Computed values

| Compound | Symmetry | Case | Functional | Remark | Net spin on the atom (in its Voronoi cell) [electrons] |
|---|---|---|---|---|---|
| o-hafnium oxide | Pca21 | Zr–Y complex (Zr_Hf–Y_Hf), charge 0, spin 1/2, about C1 symmetry, nucleus: Zr with 7 O at 2.04 to 2.25 Å, part of the defect, 4.38 Å from the atom with the most spin | r2SCAN on HSE06 geometries | the electron may be partly the host's own | 0.000 |